Crystal	Method	me* (DOS) [mₑ]	300 K effective density of conduction-band states NC [per cm³]	gap to the next-higher conduction band [eV]	mh [mₑ]	Density-of-states mass md* for holes [mₑ]	Effective density of states in the valence band at 300 K [per cm³]
wurtzite-stannite Cu₂HgSe₄Si	r2SCAN meta-GGA	0.083	6e+17	0.57	0.85	1.1	2.8e+19